Task: estimate the PET-MAD (a learned potential) result for Te diffusion at the SiO₂/Si(001) interface via Si²⁺-O-Si²⁺ (model A, across 10: ∠Si-O-Si = 139°).
Answer: energy of formation relative to the atom in the silicon crystal 1.05 eV and E_m 0.241 eV

Q: What does PET-MAD (a learned potential) give for oxygen on Os(0001) at +8% strain?
A: The O adsorption energy at 1/4 ML coverage is -4.15 eV, the O adsorption energy (θ = 1/4 → 1/2 ML) is -3.51 eV, the differential O adsorption energy from 1/2 to 1 ML is -2.85 eV and the perpendicular O vibrational frequency at 1/4 ML is 439 cm-1.

Task: estimate the r²SCAN (our DFT code, on a learned potential's structure) result for a Σ3(111) grain boundary in Mo with O in hole 3.
Answer: RA product 1.297 fΩ m²

Task: estimate the PET-MAD (a learned potential) result for a Σ3 twist (110) grain boundary in Mo with S in hole 1 and S for its roomy atom and its tight atom taken out.
Answer: segregation energy per defect -1.66 eV, E_GB -1.12 J/m2 and GB expansion e_GB 1.22 Å

Q: What does PET-MAD (a learned potential, unrelaxed) give for substitutional Sb on Si site 1 of plane 2, with 4 Si nearest neighbors, in sample 14 of an amorphous Ti₀.₅₀Si₀.₅₀ contact to Si?
A: The segregation energy E_seg from the bulk is -0.098 eV.

Q: What does PET-MAD (a learned potential) give for a Σ11(332) grain boundary in Cu, second form, with Si in hole 1 and Si in hole 2?
A: The segregation energy per defect is -0.0234 eV, the E_GB is 0.837 J/m2 and the GB expansion e_GB is 0.983 Å.

Task: estimate the PET-MAD (a learned potential, unrelaxed) result for substitutional sulfur on silicon site 1 of the film, surrounded by 1 Ge and 3 Si atoms, in sample 7 of an amorphous Ti₀.₅₀(Si,Ge)0.50 contact to Si₀.₅Ge₀.₅.
Answer: segregation energy E_seg from the bulk -0.815 eV

Q: What does CCSD(T) (PySCF, basis: jun-cc-pV(T+d)Z) give for the formation of H₃C–SiH(SiH₃)–SiH₃ from SiH(SiH₃) and H₃C–SiH₃ by insertion?
A: The energy barrier of the insertion reaction is 43.94 kJ mol⁻¹, the overall reaction energy is -219.25 kJ mol⁻¹ and the singlet–triplet gap of the inserting species is 57.77 kJ mol⁻¹.

Q: What does r²SCAN (VASP, four layers) give for oxygen on a monolayer of Pt on Ir(111)?
A: The O adsorption energy at 1/4 ML coverage is -0.726 eV, the O adsorption energy (θ = 1/4 → 1/2 ML) is -0.179 eV, the differential O adsorption energy from 1/2 to 1 ML is 0.983 eV, the Δφ(θ = 1/4 ML) is 0.36 eV and the perpendicular O vibrational frequency at 1/4 ML is 467 cm-1.

Task: estimate the kinetic Monte Carlo on r²SCAN (VASP) result for O/Ru(0001) (30 L O₂ at 400 K).
Answer: O_ads coverage 0.46 ML

Task: estimate the r²SCAN (VASP, four layers) result for oxygen on a monolayer of Re on Pt(111) at +3% strain.
Answer: O adsorption energy at 1/4 ML coverage -3.96 eV, Δφ(θ = 1/4 ML) -0.23 eV and perpendicular O vibrational frequency at 1/4 ML 473 cm-1

Task: estimate the PET-MAD (a learned potential) result for oxygen on a monolayer of Al on Ag(111) at +2% strain.
Answer: O adsorption energy at 1/4 ML coverage -5.27 eV, O adsorption energy (θ = 1/4 → 1/2 ML) -5.90 eV, differential O adsorption energy from 1/2 to 1 ML -6.75 eV and perpendicular O vibrational frequency at 1/4 ML 370 cm-1